First-principles data

compound & functional & shortest nearest-neighbor distance across the interface [Å] & interface dipole barrier [eV] \\
\hline
LaSe (100) grown on SiGe (110) & r²SCAN+rVV10 & 2.86 & -2.81 \\
IrSi (010) grown on ZrSe$_3$ (001) & r²SCAN+rVV10 & 2.36 & 0.17 \\
Ag$_3$Sn (001) grown on BaSiF$_6$ (11$\bar{2}$0) & r²SCAN+rVV10 & 2.55 & 0.10 \\
Ho (0001) grown on RbNdO$_2$ (0001) & r²SCAN+rVV10 & 4.54 & 1.54 \\